{"formula": "TaNb3C2", "sg": "Pmn21", "case": "neutral C vacancy (next to 4 Nb and 2 Ta), 24-atom cell, from the pure elements", "xc": "HSE06", "remark": "doubtful: it includes the strain energy of another functional's geometry", "defect formation enthalpy ΔHf [eV]": 3.6}
{"formula": "F6GaPd", "sg": "P-1, No. 2", "case": "V_{F}⁰ defect (site 2 of 3), 32 atoms per supercell, pure elements as reference", "xc": "r2SCAN", "defect formation enthalpy ΔHf [eV]": 2.5}